When nitrogen at a substitutional germanium site at the extrinsic stacking fault on the (111) plane in Ge (germanium) in Fd-3m (defect charge +1, its bulk site taken as zero) is calculated with r²SCAN (VASP) (remark: not checked against measurements), the E_site at d = 1.2 Å from the fault center (cubic layer) is -0.001 eV, the site energy at 2.0 Å from the fault center (hexagonal stacking) is -0.014 eV, the site energy at 4.5 Å from the fault center (hexagonal stacking) is -0.003 eV, the E_site at d = 5.3 Å from the fault center (cubic layer) is -0.024 eV and the E_site at d = 8.6 Å from the fault center (cubic layer) is -0.005 eV.

We ran PBEsol on rescaled r²SCAN geometries (VASP) on Si on Ga's site at the intrinsic stacking fault on (111) in GaP in F-43m (charge +1, relative to its site in the bulk on the polar fault's lower-energy side) (remark: not checked against measurements; uncertain by about 0.005 eV from the potential step across the fault) and found that its E_seg (hexagonal stacking, 0.4 Å from the fault midplane toward the cation face) is 0.000 eV, its E_site (hexagonal stacking, 2.8 Å from the fault midplane toward the anion face) is 0.015 eV and its segregation energy in a cubic-stacked layer 3.6 Å from the fault centre towards the cation face is -0.011 eV.

When Al substituting for C at the (0001) triple Shockley-type stacking fault, (5,3) in Zhdanov notation, in SiC (carborundum) in P63mc (polytype: 4H, Zhdanov order: toward the Si face, charge: -1, reference: same defect at the bulk cubic site on the polar fault's lower-energy side) is calculated with HSE06 on r²SCAN geometries (VASP) (remark: not checked against measurements; uncertain by about 0.01 eV from the potential step across the fault), the segregation energy in a cubic-stacked layer 0.9 Å from the fault centre towards the cation face is 0.006 eV and the relative energy of the site in a cubic-stacked layer 1.6 Å from the fault centre towards the anion-terminated face is 0.094 eV.

When Bi on As's site at the extrinsic stacking fault on (111) in GaAs in F-43m (charge 0, relative to its site in the bulk) is calculated with HSE06 on r²SCAN geometries (VASP) (remark: not checked against measurements), the segregation energy in a cubic-stacked layer 1.2 Å from the fault centre towards the cation face is -0.004 eV and the E_site (hexagonal stacking, 2.0 Å from the fault midplane toward the anion face) is -0.026 eV.

We ran HSE06 on r²SCAN geometries (VASP) on Pb on Si's site at the intrinsic stacking fault on (111) in Si in Fd-3m (charge 0, relative to its site in the bulk) (remark: not checked against measurements) and found that its site energy at 0.4 Å from the fault center (hexagonal stacking) is -0.081 eV and its site energy at 2.8 Å from the fault center (hexagonal stacking) is -0.062 eV.

When aluminum on a gallium site at an antiphase domain boundary lying on (110) in GaSb (gallium(III) antimonide) in F-43m (defect charge 0, its bulk site taken as zero) is calculated with HSE06 on r²SCAN geometries (VASP) (remark: not checked against measurements), the segregation energy at a site with 1 gallium and 3 antimony neighbours, 1.0 Å from the fault centre is 0.135 eV and the E_seg (3.3 Å from the fault midplane, coordinated by 4 Sb) is 0.003 eV.

We ran RPBE on rescaled r²SCAN geometries (VASP) on Mo substituting for Al at the (111) coherent twin boundary in Al (aluminium) in Fm-3m (relative to the bulk site) (remark: not checked against measurements; the reference site may not be converged) and found that its site energy at 0.0 Å from the fault center (hexagonal stacking) is -0.039 eV and its E_site at d = 2.3 Å from the fault center (cubic layer) is 0.225 eV.

We ran r²SCAN (VASP) on Zr substituting for In at an intrinsic stacking fault (ISF) on (111) in InP (indium monophosphide) in F-43m (charge state +1, relative to its bulk site on the lower-energy side of the polar fault) (remark: not checked against measurements; uncertain by about 0.005 eV from the potential step across the fault) and found that its E_seg (hexagonal stacking, 0.4 Å from the fault midplane toward the cation face) is -0.069 eV, its E_site (hexagonal stacking, 3.0 Å from the fault midplane toward the anion face) is -0.032 eV, its segregation energy in a cubic-stacked layer 3.9 Å from the fault centre towards the cation face is -0.030 eV and its segregation energy in a cubic-stacked layer 10.7 Å from the fault centre towards the cation face is 0.000 eV.